| Formula | Space group | System | Functional | Remark | Result |
|---|---|---|---|---|---|
| Q³ α-cristobalite SiO₂(101) surface (4.9 SiOH nm⁻²) | - | band of the Si-O stretch of OH bonded to Si (mixed with the motion of the slab's own bonds; bend of OH bonded to Si; 7 modes per cell) at the reacting site before the step Hf-O-H* + ZrCl4 → Hf-O-ZrCl3* + HCl (earlier: HfCl4 binds at O-H and loses Cl as HCl, then H2O replaces the grafted group's Cl with OH, releasing HCl (three times)), slab model with a cell area of 1.6 nm² | PBEsol | such values missed their lab check in r2SCAN+rVV10 | intensity-weighted band centre (harmonic) 926 1/cm |
| clean Rh(111) | - | band of the rock of CH3 bonded to In (the 3rd highest in wavenumber of 3 such; 2 modes per cell) at the reacting site after the step InMe3 → InMe2* + Me*, slab model with a cell area of 1.0 nm² | rev-vdW-DF2 | not checked against measurements; the product may have lower forms | IR intensity per cell with the field normal to the surface 0.5 km/mol |
| indium interstitial in amorphous MoN | - | atom relaxed after insertion at the largest voids, unweighted mean over sites | r2SCAN | a learned potential made the glass | In Bader charge in the transition state for the lowest-barrier migration hop 0.79 e; In Bader volume in the transition state for the lowest-barrier migration hop 17.4 Å3; In magnetic moment at the saddle point of the easiest hop 0 μ_B; minimum In–neighbour separation at the saddle point of the most facile hop 2.15 Å |
| GaN(0001) with three Cl for every four top Ga atoms | - | recoil ejection of Cl from the surface, Cl knocked outward at 0° to the surface normal, no atom higher, 1 Cl-Ga bond to the substrate, 1.05 nm² supercell at 0 K | r2SCAN molecular dynamics | not checked against measurements; from the kinematics of one elastic head-on hit from behind, so not a sputtering threshold | He ion energy at which the maximum energy transfer equals the threshold recoil energy 12.3 eV; Ne ion energy at which the maximum energy transfer equals the threshold recoil energy 4.83 eV; Ar ion energy at which the maximum energy transfer equals the threshold recoil energy 4.48 eV; Kr ion energy at which the maximum energy transfer equals the threshold recoil energy 5.35 eV; Xe ion energy at which the maximum energy transfer equals the threshold recoil energy 6.67 eV; critical electron-beam energy for recoil ejection 67.7 keV |
| tantalum disilicide | P6₂22 | C at a vacancy trap on the Ta sublattice | PBEsol on rescaled r2SCAN geometries | not checked against measurements | log10 of the vacancy concentration per host atom required to trap 50% of the C at 100 °C -15.0; log10 of the vacancy concentration per host atom required to trap 50% of the C at 400 °C -8.7; log10 of the vacancy concentration per host atom required to trap 50% of the C at 800 °C -5.8 |
| aqueous etch step in which acetic acid breaks the Mo-O bond of the MoO₃ model cluster MoO₂(OH)-OMoO₂OH | - | extra explicit waters: 3, etchant: 1 M, path: new group binds to the metal first | ωB97M-V/SMD//B3LYP-D4 | this method missed its lab check; includes the metal's uptake of water; the metal may hold too few waters; forms with a further bridge, which can be much lower, were left out | electronic energy of the entrance-channel complex relative to the separated-reactant asymptote -80.7 kJ/mol; E_elec of the Mo–O bond-forming transition state TS2 relative to the sum of the isolated reactant energies -68.8 kJ/mol; electronic energy ΔE of intermediate 2 measured from the isolated reactants, with the bond retained and a new non-aqua ligand on the metal -88.4 kJ/mol |
| AlN(101̄0) passivated with one NH₂ group per top-layer Al and one H atom per top-layer N | - | reaction N-AlCl2* + NH3 + NH3 → N-AlCl(NH2)* + NH3·HCl (co-reactant's ligand exchange; following N-H* + AlCl3 → N-AlCl2* + HCl; the grafted Al is bonded to one N and two NH2 of the surface), computational cell spanning 0.93 nm^2 | HSE06-D3(BJ)//r2SCAN+rVV10 | - | calculated electronic gap of the thin slab model with its surface states prior to the reaction step 4.76 eV; E_HOMO (slab, vs. vacuum, before reaction) -6.83 eV; lowest unoccupied orbital energy of the unreacted slab on the vacuum scale -2.08 eV |
| wurtzite AlN co-doped with In (8.33% of cation sites) and Gd (8.33% of cation sites) | - | zero pressure, one Al₄₀In₄Gd₄N₄₈ SQS | LDA | the same calculation in r2SCAN+rVV10 missed its lab check | k_t² 7.6 % |
| H-terminated diamond(100)-(2×1) with one H per dimer atom | - | etch step (*C)2CH2 + H(g) → (*C)CH3 + *C• (H• breaking the C-C back bond; once the site has reacted with 1 H2), in-plane supercell area: 1.01 nm2 | HSE06-D3(BJ)//r2SCAN+rVV10 | this method missed its lab check on barriers; semilocal DFT tends to lower or remove radicals' barriers | intrinsic activation energy (relative to the adsorbed reactant) 1.54 eV; ΔETS (relative to the separated reactants) 1.51 eV; transition-state energy relative to the final state, ETS − EFS 1.44 eV; maximum energy climb along the reaction path, from any state to a later one 1.54 eV |
| a shorted capacitor of polar (Pca21) Hf0.5Zr0.5O2 (001) between O-ended RuO2(100) electrodes | - | 8 cation planes thick, ordered alloy, rutile RuO2 strained to fit the film, abrupt single-domain model, polarization counted from cubic fluorite, with 1/2 N added for each outermost cation at its top interface, polarized away from the top interface, at the interface that the polarization points toward | r2SCAN+rVV10 | not checked against measurements; the film reconstructed here | areal density of O(film)–Ru(electrode) contacts 7.6 per nm²; length of the shortest contact between oxygen in the film and ruthenium in the electrode 1.85 Å; ⟨d⟩ of O(film)–Ru(electrode) contacts 2.01 Å; areal density of Zr(film)–O(electrode) contacts 6.3 per nm²; length of the shortest contact between zirconium in the film and oxygen in the electrode 2.03 Å; ⟨d⟩ of Zr(film)–O(electrode) contacts 2.19 Å |
| amorphous In-Ga oxide (In:Ga = 1:5) | - | O atom (bonded to 3 Ga at 1.85 to 1.98 Å), defect-free, quenched sample 5 | HSE06 on r2SCAN geometries | such values missed their lab check; a learned potential made the glass | ¹⁷O quadrupole coupling constant (C_Q) 5.80 MHz |
| free-standing (100) slab of polar orthorhombic (Pca21) ZrO₂ with 6 cation layers | - | polar direction c, surface excess of 2 O per 26 Å² on each side, as peroxo species | HSE06 on r2SCAN+rVV10 geometries | not checked against measurements; the bare film is only metastable | chemisorption energy per O from O₂ as a peroxo species on the bare film (negative when favoured) 0.508 eV; ionisation energy minus that of the adsorbate-free film (taken from the bulk valence band edge, mean of both sides) 1.34 eV |
| β-Si₃N₄(101̄0) surface with 4.5 NH₂ groups and 4.5 NH groups per nm² | - | etch step (*N)3Si(NH2) + HF(g) → (*N)2SiF(NH2) + *NH (HF breaking the Si-N back bond), lateral cell size: 1.32 nm² | r2SCAN+rVV10 | - | Si-F distance at the transition state (a bond that the reaction forms) 2.32 Å; N-H distance at the transition state (a bond that the reaction forms) 1.09 Å; fluorine–hydrogen separation in the transition state for the bond that breaks 1.44 Å; silicon–nitrogen separation in the transition state for the bond that breaks 1.98 Å; lower bound on the imaginary frequency of the transition state 227 1/cm |
| an O vacancy with added F near the interface of HfO2/SiO2 on Si(001) (model 2) | - | 0.0 Å into the Si from interface 1, the upper (001) face of Si against SiO2 | HISS | one site in one model; not checked against measurements | ΔE_pass (molecular F₂ reference, EF at Si midgap, negative if exothermic) -3.90 eV; passivation energy with HF, releasing 1/2 H₂ (negative if exothermic, Fermi level at Si midgap) -0.86 eV |
| ZnF2(110) | - | ligand transfer F* + BBr3 → Br* + BFBr2, which hands Br to a top Zn atom (originally bonded to 5 F), 1.65 nm² cell | r2SCAN+rVV10 | - | r(Br-Zn) at the TS, bond formed 2.52 Å; r(B-F) at the TS, bond formed 1.39 Å; interatomic B-Br distance in the activated complex (bond cleaved by the reaction) 2.48 Å; lower bound on the imaginary frequency of the transition state 73 1/cm |
| non-crystalline InGaZnO₄ formed by cooling at 3 kelvin per picosecond | - | Zn atom (bonded to 3 O; 3.97 Å from the defect) at interstitial H (charge -1; as a hydroxyl; nearest metals Ga at 2.4 Å, Ga at 2.4 Å, Zn at 2.6 Å, Ga at 3.2 Å and Ga at 3.3 Å) | HSE06 on r2SCAN geometries | such values missed their lab check; a learned potential made the glass; it may ionize in a larger cell; metals trap two of the electrons, and in HSE06 such forms are almost never as stable as charge +1 | ⁶⁷Zn quadrupole coupling constant (C_Q) 52.5 MHz |